Sb substituting for W in amorphous Ru46W28N26 (sample mean, one value per site) was studied in RPBE on r2SCAN geometries (remark: not checked against measurements; a learned potential made the glass; some hops end in hardly any well; only 2 sites gave a value; sites were chosen for an easy hop of the host's atom), where its migration barrier into a neighboring W vacancy equals 1.32 eV.

the reaction Ir(hfac)(CO)2* → Ir(hfac)(CO)* + CO* on Ir(111) precovered with 11.2 Al per nm² (1.61 nm² cell, hfac: hexafluoroacetylacetonate) was studied in rev-vdW-DF2 (remark: the surface itself rearranges; the search may have missed a lower arrangement of the layer), where its d(Ir–C) at the transition state for the bond being cleaved equals 2.55 Å, its imaginary frequency of the transition state (magnitude, rigid slab) equals 137 cm⁻¹, its net Bader charge on the adsorbate in the activated complex equals -4.50 e and its ΔZPE‡ (forward) equals -0.03 eV.